Calculated properties

[DD-RSH-CAM] RbICl2 in P63/mmc, on the lattice of KICl2: calculated band gap = 5.46 eV